* CdP2 (Pna21), Pt substituting for P (site 1 of 2), 1 in 32: HSE06 hybrid DFT computed widest gap near the Fermi level 1.327 eV, computed gap between filled and empty levels 0.000 eV; vs measured: undoped CdP2 (phase not stated): band gap 1.93 eV (approximate)